Calculated properties

| crystal | space group | case | theory | average DOS within approximately ±0.2 eV of the Fermi level [states/eV per atom] |
|---|---|---|---|---|
| tantalum dioxide | #141 | (1 1 0) slab, thickness t = 4.3 Å | DFT (PBEsol) | 0.353 |